formula & symmetry & theory & states at Fermi level with spin-orbit coupling [per eV per atom] \\
\hline
MgPd$_2$Bi & P4/mmm & r2SCAN & 0.40 \\